perovskite BaTiO3 with 3 Zr for Ti in 8 formula units, one quasi-random cell, stress-free, space group Cm, pseudocubic axes a ≤ b ≤ c, single domain at 0 K and fixed strain by LDA (remark: the same calculation in r2SCAN+rVV10 missed its lab check; the cell is polar, so this may be a frozen ferroelectric's response) -> effective dielectric constant along the a axis over a ±1 MV/cm field range 61.9, ΔP_a at E = 1 MV/cm (stiffer polarity) 5.11 μC cm⁻², energy storage density (ESD) at 1 MV/cm in the stiffer of the ±a directions 2.49 J/cm³, induced polarization along the a axis at 1 MV/cm for the softer field polarity 5.68 μC cm⁻², volumetric energy density on charging to 1 MV cm⁻¹ in the dielectrically softer sense along a 2.87 J/cm³
PbTiO3 in its perovskite form, (001) film at -1% biaxial strain, space group P4mm, pseudocubic axes a ≤ b, single domain at 0 K and fixed strain by r2SCAN+rVV10 with PBEsol's Born charges and ε∞ (remark: this method missed its lab check; functionals give different space groups; the cell is polar, so this may be a frozen ferroelectric's response) -> relative permittivity normal to the film between −1 and +1 MV/cm 29.8, out-of-plane induced polarization at 1 MV/cm (stiffer sense) 2.47 μC cm⁻², electrostatic energy density stored at 1 MV/cm in the dielectrically stiffer direction along the film normal 1.21 J/cm³